DFT results

Q: What does DFT (r2SCAN) give for the (11-20) surface of CoNiCuAl2 (P3m1) (3.9 Å film)?
A: The surface energy is 1.73 J/m2.

Task: estimate the DFT (LDA) result for a (010)-oriented surface of HgSbTeI (Cm, no. 8) (film thickness 10.6 Å) (remark: doubtful: it includes the strain energy of another functional's geometry).
Answer: surface energy 0.42 J/m2

Q: What does WC give for a (110)-oriented surface of SrCaAuAg (F4̄3m, no. 216) (film thickness 10.5 Å) (remark: doubtful: it includes the strain energy of another functional's geometry)?
A: The surface energy is 0.58 J/m2.

Q: What does DFT (r2SCAN) give for the (001) surface of Y5Ir2 (C2/c) (7.1 Å film)?
A: The surface energy is 1.23 J/m2.

Q: What does r²SCAN+rVV10 give for a (110)-oriented surface of CaZn (Pm3̄m, no. 221) (film thickness 10.2 Å)?
A: The surface energy is 0.83 J/m2.

Task: estimate the HSE12s result for a (110)-oriented surface of Ra₂Si (Fm3̄m, no. 225) (film thickness 11.4 Å) (remark: doubtful: it includes the strain energy of another functional's geometry).
Answer: surface energy 0.42 J/m2

Q: What does hybrid DFT (HSE06) give for a (001)-oriented surface of Pd₂Ge₃ (Pnma, no. 62) (film thickness 12.6 Å) (remark: doubtful: it includes the strain energy of another functional's geometry)?
A: The surface energy is 1.12 J/m2.

Q: What does DFT (r2SCAN) give for a (110)-oriented surface of NbRhAl₂ (P4/mmm, no. 123) (film thickness 6.2 Å)?
A: The surface energy is 2.09 J/m2.

Task: estimate the DFT-PBEsol result for a (101)-oriented surface of Mn₄Al₃ (I4/mmm, no. 139) (film thickness 8.4 Å).
Answer: surface energy 2.59 J/m2

Task: estimate the DFT-PBEsol result for the (10-10) surface of Ti6PtGe2 (P-62m) (18.6 Å film).
Answer: surface energy 2.32 J/m2

Q: What does hybrid DFT (HSE06) give for a (100)-oriented surface of Pu₂Ni₂Sn (P4/mbm, no. 127) (film thickness 10.6 Å) (remark: not the ground state; doubtful: it includes the strain energy of another functional's geometry)?
A: The surface energy is 1.15 J/m2.

Q: What does MS0 give for a (100)-oriented surface of TaMo (C2/m, no. 12) (film thickness 11.9 Å) (remark: doubtful: it includes the strain energy of another functional's geometry)?
A: The surface energy is 3.11 J/m2.

Q: What does PET-MAD-S 1.6 (machine-learned potential) give for a (112̄0)-oriented surface of CdZn₂S₂Se (R3m, no. 160) (film thickness 3.9 Å)?
A: The surface energy is 0.30 J/m2.

Q: What does DFT-PBEsol give for a (101)-oriented surface of Ba₅O₄ (I4/m, no. 87) (film thickness 9.3 Å)?
A: The surface energy is 0.34 J/m2.

Q: What does PET-MAD-S 1.6 (machine-learned potential) give for a (101̄1)-oriented surface of Pt₂Ag₃ (R3̄m, no. 166) (film thickness 7.2 Å)?
A: The surface energy is 1.43 J/m2.

Task: estimate the DFT (LDA) result for a (100)-oriented surface of SrMg₂AuGa (I4mm, no. 107) (film thickness 4.4 Å) (remark: doubtful: it includes the strain energy of another functional's geometry).
Answer: surface energy 0.87 J/m2

Q: What does MACE-MPA-0 (machine-learned potential) give for a (110)-oriented surface of AgInSn₂ (P4/mmm, no. 123) (film thickness 9.3 Å)?
A: The surface energy is 0.37 J/m2.

Q: What does WC give for the (100) surface of LiCl2 (P-1) (17.5 Å film) (remark: doubtful: it includes the strain energy of another functional's geometry)?
A: The surface energy is 0.12 J/m2.

Q: What does DFT (r2SCAN) give for a (110)-oriented surface of In₂NAs (Pmc2₁, no. 26) (film thickness 6.7 Å)?
A: The surface energy is 0.57 J/m2.

Task: estimate the optPBE-vdW result for the (10-10) surface of Zr3Ru2NiGa3 (P-62m) (18.4 Å film) (remark: doubtful: it includes the strain energy of another functional's geometry).
Answer: surface energy 2.01 J/m2

Q: What does DFT (r2SCAN) give for a (001)-oriented surface of filled beta-Mn-type Mo₃Pt₂N (film thickness 3.4 Å)?
A: The surface energy is 2.73 J/m2.

Q: What does hybrid DFT (HSE06) give for a (001)-oriented surface of NbRh₈ (I4/mmm, no. 139) (film thickness 3.8 Å) (remark: doubtful: it includes the strain energy of another functional's geometry)?
A: The surface energy is 2.70 J/m2.

Q: What does hybrid DFT (HSE06) give for the (110) surface of Rb2Pt3S4 (Fmmm) (5.5 Å film) (remark: doubtful: it includes the strain energy of another functional's geometry)?
A: The surface energy is 0.79 J/m2.

Task: estimate the DFT (r2SCAN) result for a (101)-oriented surface of SrPd₄Si₄ (I4/m, no. 87) (film thickness 8.0 Å).
Answer: surface energy 1.25 J/m2